Computed values

When an O atom (bonded to 2 In and 2 Zn at 1.92 to 2.16 Å) in amorphous InGaZnO4 of low density (5.24 g/cm³) (defect-free, quenched sample 2) is calculated with r²SCAN with semicore states (remark: such values missed their lab check; a learned potential made the glass), the electric quadrupole coupling constant C_Q of the O-17 nucleus is 2.16 MHz.